DFT results

[r2SCAN] CsSeTeY (space group R3m) (remark: without LO-TO splitting): ω_max(Γ) = 191 cm⁻¹
[r2SCAN] Sb4Al4P3As5 (space group Cm): theoretical lowest direct band-gap energy E_dir = 0.662 eV
[MS-B86bl] GeK2MgS4 (space group I-42m): electron effective mass = 0.90 m0
[r2SCAN] ordered Ba3In0.5Ga0.5O5 (space group I-42m), -1.5% equibiaxial strain in (001): V/N = 17.4 Å³/atom
[PBEsol] BaAgGaSn2 (space group I-4m2): density of electronic states g(E) within roughly 0.2 eV on either side of the Fermi level = 0.312 states/eV per atom, ħω_p (directional average) = 3.296 eV, bare in-plane plasma frequency ωp,ab = 3.527 eV, c-axis Drude plasma frequency = 2.776 eV, direction-averaged ρλ = 30.89 10⁻¹⁶ Ω m², product of resistivity and electron mean free path in the ab plane = 27.09 10⁻¹⁶ Ω m²
[PBEsol] Si2GeSn (space group Cm): formation enthalpy = 0.18 eV/atom
[HSE06] BaSnTe2 (space group R-3m): theoretical VBM–CBM gap = 1.80 eV
[PET-OMAD-S (machine-learned potential)] BaBi (space group P-6m2): B0 = 26 GPa